Compound & Case & Method & Remark & Result \\
\hline
amorphous multicomponent oxide with In, Ga and Zn cations in a mole ratio of 3:2:1 & O atom (bonded to 1 In and 2 Ga at 1.82 to 2.10 Å), quenched, defect-free, sample ID 4 & r²SCAN & such values missed their lab check; a learned potential made the glass & C_Q(¹⁷O) 4.82 MHz; asymmetry parameter of the nuclear quadrupole interaction 0.69 \\
a-InGaZnO4 (low density, 4.75 g/cc) & O atom (bonded to 2 In and 2 Zn; 2.68 Å from the defect) at an O vacancy (charge +2; the missing O was bonded to 3 In and 1 Ga; nearest metals In at 2.0 Å, In at 2.2 Å, Ga at 2.4 Å, In at 2.8 Å and Zn at 3.6 Å) & HSE06 on r²SCAN geometries & such values missed their lab check; a learned potential made the glass; includes a lasting rearrangement of the glass; the sign means little, as η is near 1 & C_Q(¹⁷O) -3.86 MHz \\
amorphous-phase Ga2O3 & O atom (bonded to 3 Ga; to 4 Ga without the defect; 3.62 Å from the defect) at an O vacancy (charge +2; the missing O was bonded to 2 Ga; nearest metals Ga at 2.5 Å, Ga at 2.9 Å, Ga at 3.2 Å, Ga at 3.4 Å and Ga at 3.6 Å) & LAK on r²SCAN geometries & such values missed their lab check; a learned potential made the glass; includes a lasting rearrangement of the glass & C_Q(¹⁷O) 6.15 MHz \\
amorphous multicomponent oxide with In, Ga and Zn cations in a mole ratio of 4:1:1 & O atom (bonded to 2 In, 1 Ga and 1 Zn at 1.88 to 2.20 Å), quenched, defect-free, sample ID 7 & HSE06 on r²SCAN geometries & such values missed their lab check; a learned potential made the glass & C_Q(¹⁷O) -2.02 MHz \\
amorphous In-Ga oxide (In:Ga = 1:2) & O atom (bonded to 2 In and 1 Ga; 2.63 Å from the defect) at an O vacancy (charge 0; the missing O was bonded to 1 In and 2 Ga; nearest metals Ga at 1.6 Å, In at 1.7 Å, Ga at 1.9 Å, Ga at 3.0 Å and Ga at 3.4 Å) & LAK on r²SCAN geometries & such values missed their lab check; a learned potential made the glass & C_Q(¹⁷O) 5.25 MHz \\
amorphous multicomponent oxide with In, Ga and Zn cations in a mole ratio of 2:1:3 & O atom (bonded to 2 In and 1 Zn; to 3 In and 1 Zn without the defect; 3.31 Å from the defect) at an O vacancy holding one H (charge -1; as H on metal; the missing O was bonded to 2 In and 2 Zn; nearest metals Zn at 1.7 Å, In at 1.8 Å, Zn at 2.0 Å, In at 2.4 Å and In at 3.5 Å) & r²SCAN & such values missed their lab check; a learned potential made the glass; it may ionize in a larger cell; metals trap two of the electrons, and in HSE06 such forms are almost never as stable as charge +1 & C_Q(¹⁷O) 5.53 MHz; asymmetry parameter of the nuclear quadrupole interaction 0.80 \\
amorphous multicomponent oxide with In, Ga and Zn cations in a mole ratio of 2:3:1 & O atom (bonded to 2 In and 2 Zn; 3.08 Å from the defect) at an O vacancy with one H 2.5 Å away (charge -1; as H on metal; the missing O was bonded to 2 Ga and 1 Zn; the metals nearest to the vacant site are Ga at 1.4 Å, Zn at 1.6 Å, Ga at 2.9 Å, Ga at 3.4 Å and Zn at 3.4 Å) & r²SCAN & such values missed their lab check; a learned potential made the glass; metals trap two of the electrons, and in HSE06 such forms are almost never as stable as charge +1; the sign means little, as η is near 1 & C_Q(¹⁷O) -1.47 MHz; asymmetry parameter of the nuclear quadrupole interaction 0.91 \\
amorphous multicomponent oxide with In, Ga and Zn cations in a mole ratio of 1:1:4 & O atom (bonded to 1 In, 1 Ga and 1 Zn at 1.82 to 2.07 Å), quenched, defect-free, sample ID 5 & HSE06 on r²SCAN geometries & such values missed their lab check; a learned potential made the glass & C_Q(¹⁷O) 5.13 MHz \\